With r²SCAN, we obtain for Ti substituting for Al at the coincidence interface of Al-terminated θ-CuAl2(001) with O-terminated α-quartz SiO2(0001) (one solute atom per 1.08 nm², matched at 3:5 surface cells, rotated by 15°, SiO2 strained by 3.5% and -0.4%) (remark: not checked against measurements; an idealized interface, with no sites tried inside the SiO2; the partner has distorted) a segregation energy at the most stable site, relative to a substitutional site in bulk CuAl2 (negative = favorable segregation) of -0.16 eV. Calculations on gaseous Sn(CH3C(O)O)Cl with ωB97X-D3(BJ) yield an electric dipole moment of 2.94 D. With r2SCAN molecular dynamics, we obtain for one impact of a neutral 35 eV Ar atom on rearranged form of amorphous SiO2 with F (incident along the normal, aimed at a point 0.1 Å from the highest atom, which is F, on a line that passes 0.10 Å from F 0.8 Å above the top and 1.02 Å from Si 0.4 Å below the top, slab at 0 K, depths below the host's highest atom, negative above it) (remark: one trajectory, not a mean; a learned potential made the glass) a nearest-neighbor distance of the projectile at t = 1 fs of 3.22 Å, a nearest-neighbor distance of the projectile at t = 6 fs of 2.57 Å, a nearest-neighbor distance of the projectile at t = 11 fs of 1.94 Å, a nearest-neighbor distance of the projectile at t = 16.6 fs of 1.46 Å, a nearest-neighbor distance of the projectile at t = 18 fs of 1.44 Å and a nearest-neighbor distance of the projectile at t = 30.6 fs of 2.37 Å. Calculations on the non-close-packed step running along [11-2] on the (111) surface of NiSi2 (fluorite structure, unreconstructed, terrace ending in a whole Si-Ni-Si layer, one layer high, from the vicinal (597) surface with terraces 13.3 Å wide, third lowest-energy edge termination in PBEsol at midway chemical potentials, whose least coordinated atom is Ni with 4 neighbours, with 1 fewer Si atom per period than the crystal and its terraces would have) with GGA-PBEsol yield a drop in ledge energy per repeat length on geometry optimization of 366 meV, a number of extra broken bonds per step period relative to the terraces (2.80 Å cutoff) of 4, a translational period parallel to the ledge of 6.60 Å and a step height h of 3.11 Å. With RPBE on rescaled r2SCAN geometries, we obtain for a pair of substitutional tantalum (replacing molybdenum) and interstitial nitrogen atoms in Mo (space group Im-3m) (108-site supercell, 1.96 Å apart, sharing 4 host neighbours, N beside 5 Mo) (remark: not checked against measurements) a binding energy (positive for attraction) of -0.112 eV. With rev-vdW-DF2, we obtain for inward diffusion of Si at the ferromagnetic Ni(100) surface (1.8 Si atoms/nm², from its most stable site on the surface to that 2.15 to 4.3 Å deep) (remark: not checked against measurements; the saddle leads to a state with a displaced host atom) a zero-point-exclusive overall barrier height of 3.32 eV, a zero-point energy (ZPE) contribution to the activation barrier of 0 eV and a pre-exponential factor k0 of the rate coefficient at 300 °C of 3.5e+12 s⁻¹. With DD-RSH-CAM, we obtain for Ru in an interstitial position (Ru_i) in Al3InP4 (space group P-43m) (an ordered alloy) (remark: a lower state may be missing; this method missed its lab check on levels) a PL band width W(300 K) for electron capture by the +1 state of 0.29 eV. With RPBE on r2SCAN geometries, we obtain for a struck W lattice atom in S2W (2H polytype, bonded to 6 S, 150-atom cell at 0 K, at r2SCAN+rVV10's lattice, kicked about 3° off [0001], 48° from pointing at a bonded neighbour, on a line that passes 0.2 Å from the S atom 4.7 Å ahead, one trajectory after a recoil of 15.7 eV) (remark: not checked against measurements; run without spin, though a magnetic state lies lower) a total formation energy of the relaxed residual defects of 8.22 eV.